First-principles data

sinoite (Si₂ON₂), Fe interstitial; DD-RSH-CAM (remark: a lower state may be missing; a charge may not be stable; this method missed its lab check); lower limit of the stable charge states -3 e